{"formula": "diamond-cubic Ge", "case": "N–vacancy pair, at the measured lattice, charge 0, spin 1/2, about Cs symmetry, nucleus: Ge with 4 Ge at 2.44 to 2.48 Å, 5.86 Å from the atom with the most spin, mean of 2 alike", "xc": "r2SCAN on HSE06 geometries", "remark": "probably depends on the cell's size; sensitive to the k-mesh; rough, as it's sensitive to the k-mesh; the isotropic part lacks core polarization", "a_iso(⁷³Ge) [MHz]": -11.3, "⁷³Ge anisotropic hf coupling A_aniso (A∥ = A_iso + 2A_aniso) [MHz]": -2.31}
{"formula": "zinc-blende SiGe", "sg": "F-43m", "case": "P on Ge's site next to interstitial O, an ordered alloy, charge 0, spin 1/2, about Cs symmetry, nucleus: Ge with 4 Si at 2.40 to 2.41 Å, 7.86 Å from the atom with the most spin, mean of 4 alike", "xc": "r2SCAN on HSE06 geometries", "remark": "this charge is never the stable one; probably depends on the cell's size; sensitive to the k-mesh; rough, as it's sensitive to the k-mesh; the isotropic part lacks core polarization", "a_iso(⁷³Ge) [MHz]": -12.0, "⁷³Ge anisotropic hf coupling A_aniso (A∥ = A_iso + 2A_aniso) [MHz]": -0.25}
{"formula": "hexagonal GeO2", "case": "F at the O position paired with Hf at the Ge position, charge 0, spin 1/2, about C1 symmetry, nucleus: Ge with 3 O at 1.75 to 1.77 Å, with the most spin", "xc": "r2SCAN on HSE06 geometries", "remark": "this charge is never the stable one; the isotropic part lacks core polarization", "a_iso(⁷³Ge) [MHz]": -532, "⁷³Ge anisotropic hf coupling A_aniso (A∥ = A_iso + 2A_aniso) [MHz]": -18.1}
{"formula": "cubic Y2O3", "sg": "#206", "case": "Ge at the Y position paired with Ge at the Y position, charge +1, spin 1/2, on the Y site with 6 O at a mean 2.28 Å and the Y site with 6 O at a mean 2.28 Å, about C1 symmetry, nucleus: Ge with 3 O at 1.82 to 1.89 Å, part of the defect and with the most spin", "xc": "PBEsol on HSE06 geometries", "remark": "this charge is never the stable one; the isotropic part lacks core polarization", "a_iso(⁷³Ge) [MHz]": -731, "⁷³Ge anisotropic hf coupling A_aniso (A∥ = A_iso + 2A_aniso) [MHz]": -13.6}
{"formula": "monoclinic ZrO2", "case": "Ge at the Zr position paired with Ge at the Zr position, charge -1, spin 1/2, about C1 symmetry, nucleus: Ge with 3 O at 1.83 to 1.87 Å, part of the defect and with the most spin", "xc": "PBEsol on HSE06 geometries", "remark": "this charge is never the stable one; the isotropic part lacks core polarization", "a_iso(⁷³Ge) [MHz]": -911, "⁷³Ge anisotropic hf coupling A_aniso (A∥ = A_iso + 2A_aniso) [MHz]": -12.7}